DFT (PBEsol) gives BiLaO6Zn2 in R-3, rhombohedral an enthalpy of formation of -1.80 eV/atom. MACE-MPA-0 (machine-learned potential) gives AgCo7 in Fmm2, orthorhombic an enthalpy of formation of 0.21 eV/atom. r2SCAN meta-GGA gives AgGaY in C2/m, monoclinic an enthalpy of formation of -0.56 eV/atom. DFT (PBEsol) predicts that ZnPb3S3Se in Pmmm has an enthalpy of formation of -0.44 eV/atom. DFT (PBEsol) gives Ti2InGe in P4/mmm an enthalpy of formation of -0.38 eV/atom. PET-OMat-S (machine-learned potential) gives CoRhNi4Zn2C2 in I4/mmm an enthalpy of formation of -0.09 eV/atom. DFT-LDA predicts that L10 MnPd (remark: doubtful: it includes the strain energy of another functional's geometry) has an enthalpy of formation of 0.09 eV/atom. r²SCAN+rVV10 gives PtReSe2Te2 in P-3m1, trigonal an enthalpy of formation of -0.09 eV/atom. DFT (PBEsol) gives Ag2Nb2S5Se in Cm, monoclinic an enthalpy of formation of -0.71 eV/atom. MACE-MPA-0 (machine-learned potential) gives Ag2CuIn2Ni in P3m1, trigonal an enthalpy of formation of 0.04 eV/atom. DFT (PBEsol) gives Co3Ni5Sn4 in P3m1, trigonal an enthalpy of formation of -0.10 eV/atom. r²SCAN+D3(BJ) gives AuC3ClF5N in P2_1/m, monoclinic an enthalpy of formation of -1.02 eV/atom. r2SCAN meta-GGA gives ZrSi2-type hafnium digermanide an enthalpy of formation of -0.48 eV/atom. DFT (PBEsol) predicts that Cu4SnSr in F-43m, cubic has an enthalpy of formation of -0.12 eV/atom. MACE-MPA-0 (machine-learned potential) gives Nb8Si in I4/mmm an enthalpy of formation of -0.13 eV/atom. MACE-MPA-0 (machine-learned potential) predicts that AgCu4Ir in P3m1, trigonal has an enthalpy of formation of 0.13 eV/atom. DFT (PBEsol) gives Hg5Mg2S7 in R-3m, rhombohedral an enthalpy of formation of -0.44 eV/atom. r2SCAN meta-GGA gives AsNiV2 in P2_1/m, monoclinic an enthalpy of formation of -0.30 eV/atom. r2SCAN meta-GGA gives gallium orthovanadate in I4_1/a, tetragonal an enthalpy of formation of -2.22 eV/atom. HSE06+D3(BJ) predicts that SbSnTe3 in R-3, rhombohedral (remark: doubtful: it includes the strain energy of another functional's geometry) has an enthalpy of formation of -0.08 eV/atom. PET-OMAD-S (machine-learned potential) predicts that C6Ti2V3W in P-3m1, trigonal has an enthalpy of formation of -0.57 eV/atom. DFT (PBEsol) predicts that ditantalum pentoxide in Cmmm, orthorhombic (initial structure: P2/m) has an enthalpy of formation of -2.90 eV/atom. Experiment gives Ta2O5 (β, orthorhombic) a formation enthalpy of -2045.3 kJ/mol. MACE-MPA-0 (machine-learned potential) predicts that LiPrS2 in R-3m, rhombohedral has an enthalpy of formation of -1.77 eV/atom. vdW-DF2 predicts that PtCu5 in P2/m has an enthalpy of formation of -0.08 eV/atom.